DFT results

Q: What does r2SCAN+rVV10 give for tetragonal CdNaPS4 (space group I-4)?
A: The calculated Eg^dir is 3.53 eV.

Task: estimate the r2SCAN+rVV10 result for Cs3PmEr2S6 (space group C2/m) (remark: 4f levels left out).
Answer: calculated Eg^dir 2.71 eV

Q: What does hybrid DFT (HSE06) give for TaMnRuSn (space group F-43m)?
A: The calculated Eg^dir is 1.67 eV, the calculated Eg (with SOC) is 0.65 eV and the calculated direct gap Eg,dir with spin-orbit coupling included is 1.63 eV.

Q: What does hybrid DFT (HSE06) give for triclinic As3O9Ru (space group P-1)?
A: The calculated Eg^dir is 2.61 eV.